{"formula": "amorphous In-Ga-Zn oxide (In:Ga:Zn = 3:1:2)", "case": "O atom (bonded to 1 In, 1 Ga and 1 Zn; 3.14 Å from the defect) at an O vacancy holding one H (charge -1; as H on metal; the missing O was bonded to 1 In and 2 Zn; nearest metals Zn at 1.8 Å, In at 1.9 Å, Zn at 1.9 Å, In at 3.1 Å and Ga at 3.5 Å)", "xc": "HSE06 on r2SCAN geometries", "remark": "such values missed their lab check; a learned potential made the glass; it may ionize in a larger cell; metals trap two of the electrons, and in HSE06 such forms are almost never as stable as charge +1", "quadrupole coupling C_Q of ¹⁷O [MHz]": 5.41}
{"formula": "amorphous In-Ga-Zn oxide (In:Ga:Zn = 2:1:3)", "case": "O atom (bonded to 3 In and 1 Zn at 1.98 to 2.27 Å), defect-free, quenched sample 5", "xc": "LAK on r2SCAN geometries", "remark": "such values missed their lab check; a learned potential made the glass", "quadrupole coupling C_Q of ¹⁷O [MHz]": -2.41}
{"formula": "Ga-Zn-O in the amorphous phase (Ga:Zn at. ratio 5:1)", "case": "O atom (bonded to 4 Ga; 3.18 Å from the defect) at an O vacancy (charge 0; the missing O was bonded to 3 Ga and 1 Zn; nearest metals Ga at 1.6 Å, Ga at 1.8 Å, Ga at 2.1 Å, Zn at 2.7 Å and Ga at 3.5 Å)", "xc": "HSE06 on r2SCAN geometries", "remark": "such values missed their lab check; a learned potential made the glass", "quadrupole coupling C_Q of ¹⁷O [MHz]": 1.11}
{"formula": "In-Zn-O in the amorphous phase (In:Zn at. ratio 1:2)", "case": "O atom (bonded to 1 In and 3 Zn at 1.96 to 2.11 Å), quenched, defect-free, sample ID 4", "xc": "r2SCAN with semicore states", "remark": "such values missed their lab check; a learned potential made the glass", "quadrupole coupling C_Q of ¹⁷O [MHz]": 2.10}
{"formula": "amorphous InGaZnO_x (In/Ga/Zn molar ratio 1/3/2)", "case": "O atom (bonded to 2 Ga at 1.81 to 1.82 Å), quenched, defect-free, sample ID 8", "xc": "LAK on r2SCAN geometries", "remark": "such values missed their lab check; a learned potential made the glass", "quadrupole coupling C_Q of ¹⁷O [MHz]": -4.47}
{"formula": "In-Zn-O in the amorphous phase (In:Zn at. ratio 2:1)", "case": "O atom (neighbours In at 2.00 Å (which has 4 O), In at 2.12 Å (6 O), In at 2.16 Å (6 O); 2.0 Å from the defect) at an O vacancy (charge +2; the missing O was bonded to 3 In and 1 Zn; nearest metals In at 2.0 Å, Zn at 2.4 Å, In at 2.5 Å, In at 2.6 Å and Zn at 3.2 Å)", "xc": "DFT (r2SCAN)", "remark": "such values missed their lab check; a learned potential made the glass", "quadrupole coupling C_Q of ¹⁷O [MHz]": 5.38, "field-gradient asymmetry η": 0.85}
{"formula": "In-Ga-O in the amorphous phase (In:Ga at. ratio 1:5)", "case": "O atom (bonded to 1 In and 2 Ga; 3.20 Å from the defect) at an O vacancy (charge +2; the missing O was bonded to 3 Ga; nearest metals Ga at 1.6 Å, Ga at 2.0 Å, Ga at 2.1 Å, In at 2.9 Å and Ga at 3.6 Å)", "xc": "LAK on r2SCAN geometries", "remark": "such values missed their lab check; a learned potential made the glass", "quadrupole coupling C_Q of ¹⁷O [MHz]": 4.62}
{"formula": "amorphous InGaZnO_x (In/Ga/Zn molar ratio 2/1/1)", "case": "O atom (bonded to 1 In, 1 Ga and 1 Zn; to 2 In, 1 Ga and 1 Zn without the defect; 3.31 Å from the defect) at an O vacancy (charge 0; the missing O was bonded to 2 In, 1 Ga and 1 Zn; nearest metals Ga at 2.2 Å, Zn at 2.2 Å, In at 2.3 Å, In at 2.6 Å and In at 3.0 Å)", "xc": "HSE06 on r2SCAN geometries", "remark": "such values missed their lab check; a learned potential made the glass; includes a lasting rearrangement of the glass", "quadrupole coupling C_Q of ¹⁷O [MHz]": 5.59}
{"formula": "In-Ga-O in the amorphous phase (In:Ga at. ratio 1:1)", "case": "O atom (bonded to 3 In and 1 Ga; 3.16 Å from the defect) at an O vacancy (charge +2; the missing O was bonded to 2 In and 1 Ga; nearest metals In at 2.3 Å, In at 2.4 Å, Ga at 3.3 Å, In at 3.4 Å and In at 3.6 Å)", "xc": "LAK on r2SCAN geometries", "remark": "such values missed their lab check; a learned potential made the glass", "quadrupole coupling C_Q of ¹⁷O [MHz]": -1.22}
{"formula": "amorphous InGaZnO_x (In/Ga/Zn molar ratio 2/3/1)", "case": "O atom (bonded to 3 In and 1 Zn at 1.98 to 2.33 Å), quenched, defect-free, sample ID 8", "xc": "r2SCAN with semicore states", "remark": "such values missed their lab check; a learned potential made the glass", "quadrupole coupling C_Q of ¹⁷O [MHz]": 3.07}
{"formula": "amorphous InGaZnO_x (In/Ga/Zn molar ratio 3/1/1)", "case": "O atom (bonded to 2 In and 1 Ga at 1.89 to 2.18 Å), quenched, defect-free, sample ID 5", "xc": "r2SCAN with semicore states", "remark": "such values missed their lab check; a learned potential made the glass", "quadrupole coupling C_Q of ¹⁷O [MHz]": 3.56}
{"formula": "amorphous phase of InGaZnO₄ (270 K/ps quench)", "case": "O atom (bonded to 4 Zn; 2.61 Å from the defect) at an O vacancy with one H 4.0 Å away (charge -1; as H on metal; the missing O was bonded to 2 In and 1 Ga; the metals nearest to the vacant site are Zn at 1.7 Å, In at 2.0 Å, In at 2.5 Å, Zn at 3.0 Å and Ga at 3.5 Å)", "xc": "DFT (r2SCAN)", "remark": "such values missed their lab check; a learned potential made the glass; it may ionize in a larger cell; metals trap two of the electrons, and in HSE06 such forms are almost never as stable as charge +1", "quadrupole coupling C_Q of ¹⁷O [MHz]": -2.78, "field-gradient asymmetry η": 0.46}